Formula & Symmetry & Functional & Energy of formation [eV/atom] \\
\hline
trigonal WMgN$_{2}$ & P3$_{1}$ & r²SCAN & -0.9 \\